{"compound": "monoclinic C2MgN2S2", "space_group": "#14", "method": "HSE06+D3(BJ)", "calculated energy gap [eV]": 4.41}
{"compound": "monoclinic Hg2Te2Se3S", "space_group": "#8", "system": "+1.5% (001) biaxial strain, out-of-plane dimension fixed", "method": "rVV10", "calculated energy gap [eV]": 0.16}
{"compound": "rhombohedral GaIn3Cd2O8", "space_group": "#166", "method": "DFT-LDA", "calculated energy gap [eV]": 0.99}
{"compound": "monoclinic Zn5Se3STe", "space_group": "#8", "system": "ε_biax = +2% in the (001) plane", "method": "GW (G0W0@HSE06)", "calculated energy gap [eV]": 2.58}
{"compound": "cubic Ti3HfP4", "space_group": "#221", "method": "r2SCAN-L", "calculated energy gap [eV]": 0.00}
{"compound": "ScAl3N4", "space_group": "Amm2", "system": "at 20 GPa", "method": "ωB97X", "calculated energy gap [eV]": 9.19}
{"compound": "trigonal PtSn2S3Se3", "space_group": "#156", "system": "[0001] axis strained uniaxially by -1.2%", "method": "mTASK", "calculated energy gap [eV]": 0.86}
{"compound": "cubic SnMg8Ge3", "space_group": "#221", "method": "hybrid DFT (HSE06)", "calculated energy gap [eV]": 0.24}
{"compound": "trigonal SnCdPbS3", "space_group": "#156", "system": "ε_biax = +0.75% in the (0001) plane", "method": "HISS", "calculated energy gap [eV]": 1.11}
{"compound": "monoclinic AlAuS2", "space_group": "#13", "system": "+2.25% strain along the [001] axis, no transverse cell relaxation", "method": "N12", "calculated energy gap [eV]": 0.95}
{"compound": "tetragonal RuMo2Ti", "space_group": "#139", "system": "fixed TiTa2Ru cell", "method": "hybrid DFT (HSE06)", "calculated energy gap [eV]": 0.00}
{"compound": "InBi2O4Br", "space_group": "P4/mmm", "method": "r2SCANh", "calculated energy gap [eV]": 2.59}